Computed values

Task: estimate the rev-vdW-DF2//r²SCAN+rVV10 result for the reaction O-H* + BMe3 → O-BMe2* + CH4 (first ligand exchange) on α-cristobalite SiO2(101) with 4.9 single silanols per nm² (1.63 nm² cell) (remark: r2SCAN+rVV10 missed its lab check on barriers).
Answer: activation barrier (from the adsorbed state) 0.88 eV, transition-state energy (relative to the separated reactants) 0.52 eV, reverse barrier (from the adsorbed products) 2.13 eV and overall barrier (largest rise from any state to a later one, desorption included) 0.88 eV